DFT results

| formula | symmetry | case | theory | remark | result |
|---|---|---|---|---|---|
| monoclinic zirconium titanate | P2₁, monoclinic | +2.25% [010]/[001] shear strain | DFT-r2SCAN | - | ⟨d_NN⟩ 1.966 angstrom; shortest center-to-vertex distance in the Ti coordination polyhedron 1.833 angstrom; maximum distance from Ti to its first-shell neighbors 2.296 angstrom |
| orthorhombic Y₃ZrAs₄ | Cmmm, orthorhombic | - | DFT-r2SCAN | without LO-TO splitting | highest-frequency Γ mode without LO–TO splitting 227 cm-1 |
| K2MnFCl4 | P4/mmm | - | SevenNet-0 (machine-learned potential) | without LO-TO splitting | highest-frequency Γ mode without LO–TO splitting 367 cm-1 |
| orthorhombic V₂MoSn | Ama2, orthorhombic | biaxial ε_∥ = -1.5%, (010) plane | DFT-PBEsol | doubtful: the average over energy may be far from the value at the Fermi level itself, and can even change the other way | electronic DOS in a window of about ±0.2 eV centered on the Fermi energy 0.633 states/eV per atom |